Computed values

- Ti<sub>8</sub>Cu<sub>3</sub>Ag in #123: r2SCAN lightness in the CIE L*a*b* color space 83, redness (a*) -3, b* coordinate in CIELAB colour space 4, chroma in the CIE L*a*b* colour space 5
- NbVCr in Imma: r2SCAN lightness in the CIE L*a*b* color space 84, redness (a*) -2, b* coordinate in CIELAB colour space 2, chroma in the CIE L*a*b* colour space 2
- Sc<sub>2</sub>IrPdGa<sub>4</sub> in #38: r2SCAN lightness in the CIE L*a*b* color space 75, redness (a*) 5, b* coordinate in CIELAB colour space 1, chroma in the CIE L*a*b* colour space 6
- Ni<sub>7</sub>Ge<sub>3</sub> in #12: r2SCAN lightness in the CIE L*a*b* color space 80, redness (a*) 0.00, b* coordinate in CIELAB colour space 8, chroma in the CIE L*a*b* colour space 8
- Hf4MoS in C2/m: r2SCAN lightness in the CIE L*a*b* color space 78, redness (a*) -1, b* coordinate in CIELAB colour space 3, chroma in the CIE L*a*b* colour space 3
- MnFe<sub>3</sub> in #194: r2SCAN lightness in the CIE L*a*b* color space 82, redness (a*) -1, b* coordinate in CIELAB colour space 1, chroma in the CIE L*a*b* colour space 1
- HfTe<sub>2</sub> in #166: r2SCAN+rVV10 lightness in the CIE L*a*b* color space 72, redness (a*) 3, b* coordinate in CIELAB colour space 30, chroma in the CIE L*a*b* colour space 30
- Ti<sub>2</sub>MoZn in #123: r2SCAN lightness in the CIE L*a*b* color space 77, redness (a*) 1, b* coordinate in CIELAB colour space -5, chroma in the CIE L*a*b* colour space 5
- SrZn<sub>3</sub>Sb<sub>3</sub> in #148: r2SCAN+rVV10 lightness in the CIE L*a*b* color space 63, redness (a*) 0.00, b* coordinate in CIELAB colour space -12, chroma in the CIE L*a*b* colour space 12
- CeCo3B2 in P6/mmm: r2SCAN lightness in the CIE L*a*b* color space 80, redness (a*) -1, b* coordinate in CIELAB colour space 1, chroma in the CIE L*a*b* colour space 1
- ordered Ta<sub>1.5</sub>Nb<sub>1.5</sub>B<sub>2</sub> in #38: r2SCAN lightness in the CIE L*a*b* color space 77, redness (a*) 2, b* coordinate in CIELAB colour space 1, chroma in the CIE L*a*b* colour space 2
- Ti<sub>6</sub>GeC<sub>3</sub> in #11: r2SCAN lightness in the CIE L*a*b* color space 73, redness (a*) 1, b* coordinate in CIELAB colour space 2, chroma in the CIE L*a*b* colour space 3
- Ba3Mg3In8 in Immm: r2SCAN lightness in the CIE L*a*b* color space 83, redness (a*) 0.00, b* coordinate in CIELAB colour space -1, chroma in the CIE L*a*b* colour space 1
- TaMn4Al in F-43m: r2SCAN lightness in the CIE L*a*b* color space 82, redness (a*) 1, b* coordinate in CIELAB colour space 2, chroma in the CIE L*a*b* colour space 3
- CaMg<sub>14</sub>Al in #38: r2SCAN lightness in the CIE L*a*b* color space 95, redness (a*) 0.00, b* coordinate in CIELAB colour space 1, chroma in the CIE L*a*b* colour space 1
- HgIn<sub>8</sub> in #139: r2SCAN lightness in the CIE L*a*b* color space 95, redness (a*) 1, b* coordinate in CIELAB colour space 0.00, chroma in the CIE L*a*b* colour space 1
- CaPt2Al in P63/mmc: r2SCAN lightness in the CIE L*a*b* color space 74, redness (a*) 6, b* coordinate in CIELAB colour space -3, chroma in the CIE L*a*b* colour space 7
- Ta<sub>2</sub>Mo<sub>9</sub> in #12: r2SCAN lightness in the CIE L*a*b* color space 81, redness (a*) 1, b* coordinate in CIELAB colour space 1, chroma in the CIE L*a*b* colour space 1
- ScCu5Ga7 in Imm2: r2SCAN lightness in the CIE L*a*b* color space 85, redness (a*) 0.00, b* coordinate in CIELAB colour space -1, chroma in the CIE L*a*b* colour space 1
- Sc<sub>3</sub>Au<sub>4</sub>Al<sub>7</sub> in #12: r2SCAN lightness in the CIE L*a*b* color space 79, redness (a*) 1, b* coordinate in CIELAB colour space 4, chroma in the CIE L*a*b* colour space 4
- SrLaCu<sub>2</sub>Sb<sub>2</sub> in #164: r2SCAN+rVV10 lightness in the CIE L*a*b* color space 74, redness (a*) -6, b* coordinate in CIELAB colour space 7, chroma in the CIE L*a*b* colour space 9
- CaNi<sub>2</sub>Zn<sub>4</sub> in #139: r2SCAN lightness in the CIE L*a*b* color space 74, redness (a*) 5, b* coordinate in CIELAB colour space -1, chroma in the CIE L*a*b* colour space 5
- ScAuAl in #189: r2SCAN lightness in the CIE L*a*b* color space 78, redness (a*) -1, b* coordinate in CIELAB colour space 2, chroma in the CIE L*a*b* colour space 3
- CaPdAl<sub>4</sub> in #63: r2SCAN lightness in the CIE L*a*b* color space 83, redness (a*) 2, b* coordinate in CIELAB colour space 0.00, chroma in the CIE L*a*b* colour space 2
- Pt7Sn3 in C2/m: r2SCAN lightness in the CIE L*a*b* color space 82, redness (a*) 0.00, b* coordinate in CIELAB colour space 4, chroma in the CIE L*a*b* colour space 4
- Ca<sub>2</sub>Au<sub>3</sub>Al<sub>4</sub>Si<sub>2</sub> in #65: r2SCAN lightness in the CIE L*a*b* color space 69, redness (a*) 13, b* coordinate in CIELAB colour space 3, chroma in the CIE L*a*b* colour space 14
- Pd<sub>3</sub>Te<sub>8</sub> in #148: r2SCAN+rVV10 lightness in the CIE L*a*b* color space 82, redness (a*) 0.00, b* coordinate in CIELAB colour space 1, chroma in the CIE L*a*b* colour space 1
- La<sub>3</sub>BiPO in #11: r2SCAN+rVV10 lightness in the CIE L*a*b* color space 62, redness (a*) -1, b* coordinate in CIELAB colour space 0.00, chroma in the CIE L*a*b* colour space 1
- NbFe<sub>4</sub>Ru in #216: r2SCAN lightness in the CIE L*a*b* color space 83, redness (a*) -3, b* coordinate in CIELAB colour space 3, chroma in the CIE L*a*b* colour space 4
- Nb<sub>5</sub>Co in #65: r2SCAN lightness in the CIE L*a*b* color space 83, redness (a*) 0.00, b* coordinate in CIELAB colour space 4, chroma in the CIE L*a*b* colour space 4
- ScRhIrGa in Pmmm: r2SCAN lightness in the CIE L*a*b* color space 77, redness (a*) -3, b* coordinate in CIELAB colour space 0.00, chroma in the CIE L*a*b* colour space 3
- BaAu<sub>4</sub>Sn<sub>6</sub> in #187: r2SCAN lightness in the CIE L*a*b* color space 87, redness (a*) -1, b* coordinate in CIELAB colour space 2, chroma in the CIE L*a*b* colour space 2